Calculated properties

At the DFT-r2SCAN level, an O atom (bonded to 1 In and 2 Ga; 3.95 Å from the defect) at an O vacancy (charge +2; the missing O was bonded to 2 In and 2 Zn; nearest metals Zn at 1.6 Å, Zn at 1.9 Å, In at 2.5 Å, In at 2.6 Å and Ga at 3.0 Å) in a-InGaZnO₄ cooled at a rate of 270 × 10¹² K/s (remark: not checked against measurements; a learned potential made the glass; includes a lasting rearrangement of the glass; without the cell's charged background, about 0.2 eV higher per unit of positive charge; with the core hole its sign may differ) shows an initial-state O 1s core-level shift (CLS) from the mean O binding energy in the defect-free film of -0.12 eV and an O 1s binding energy shift in the initial-state approximation, relative to the same atom without the defect of 0.36 eV.